DFT results

Within vdW-DF, NiCoB2 (P21/m) (-1% uniaxial strain along [100]) is found to have a N(E) within ~0.2 eV of EF of 0.486 states/eV per atom.

Within optB86b-vdW, Mo₂TaNb (Fm-3m, #225) (biaxial ε∥ = -2%, (001) plane) is found to have a N(E) within ~0.2 eV of EF of 0.569 states/eV per atom.

Within r2SCAN+D3(BJ), Al₄Ba (I4/mmm, #139) (biaxial ε∥ = +4.5%, (001) plane) is found to have a N(E) within ~0.2 eV of EF of 0.298 states/eV per atom, a strain energy per atom of 27.79 meV per atom and a mean in-plane normal stress in the tension-positive convention of 3.797 GPa.

ReSnS₃Se (P3m1, #156) (+2.4% [0001] uniaxial strain) was studied in LDA, where its N(E) within ~0.2 eV of EF equals 0.522 states/eV per atom.